* monoclinic C6H16I2N2Pt [C2/c]: r2SCAN+SOC band gap Eg including spin-orbit coupling (r2SCAN) 2.42 eV
* C20H11ClN2O3 [P-1]: r2SCAN+SOC band gap Eg including spin-orbit coupling (r2SCAN) 0.90 eV
* monoclinic Rb6AuBr5 [C2/m]: r2SCAN+SOC band gap Eg including spin-orbit coupling (r2SCAN) 4.16 eV
* CaAl2GeO6 [R-3]: r2SCAN+SOC band gap Eg including spin-orbit coupling (r2SCAN) 5.51 eV
* triclinic Cu2C4N2H3SCl [P-1]: r2SCAN+SOC band gap Eg including spin-orbit coupling (r2SCAN) 1.25 eV
* Na2BiSbS4 [P2/m]: r2SCAN+SOC band gap Eg including spin-orbit coupling (r2SCAN) 1.05 eV
* Cd3In2F8 [C2/m]: r2SCAN+SOC band gap Eg including spin-orbit coupling (r2SCAN) 1.90 eV
* monoclinic AgCuV2O6 [C2/c]: r2SCAN+SOC band gap Eg including spin-orbit coupling (r2SCAN) 1.05 eV
* C16H11MnN4O3 [P-1]: r2SCAN+SOC band gap Eg including spin-orbit coupling (r2SCAN) 2.55 eV
* Cs3RbMo2O8 [P-3m1]: r2SCAN+SOC band gap Eg including spin-orbit coupling (r2SCAN) 5.01 eV
* rhombohedral Pt2BrCl [R3m]: r2SCAN+SOC band gap Eg including spin-orbit coupling (r2SCAN) 1.07 eV
* monoclinic B8O [P21/m]: r2SCAN+SOC band gap Eg including spin-orbit coupling (r2SCAN) 2.71 eV
* orthorhombic KZnPO4 [Pna21]: r2SCAN+SOC band gap Eg including spin-orbit coupling (r2SCAN) 4.77 eV
* monoclinic Na5AgS3 [C2/c]: r2SCAN+SOC band gap Eg including spin-orbit coupling (r2SCAN) 1.99 eV
* monoclinic Bi3GaSb2O11 [Pc]: r2SCAN+SOC band gap Eg including spin-orbit coupling (r2SCAN) 3.10 eV
* VOF3 [Pca21]: r2SCAN+SOC band gap Eg including spin-orbit coupling (r2SCAN) 3.45 eV